Simulation summary

According to LDA (VWN), Sn2SeS (P4/mmm) (remark: doubtful: it includes the strain energy of another functional's geometry) has an energy of mixing from SnSe and SnS in the Fm-3m structure of 13.98 meV/atom.
According to LDA, Sn4Se3S (Pm-3m) (remark: doubtful: it includes the strain energy of another functional's geometry) has an energy of mixing from SnSe and SnS in the Fm-3m structure of 10.10 meV/atom.
At the SevenNet-0 (machine-learned potential) level, Sn4SeS3 (Pm-3m) (remark: doubtful: the cell and its end members may not have kept one structure) shows an energy of mixing from SnSe and SnS in the Fm-3m structure of 8.989 meV/atom.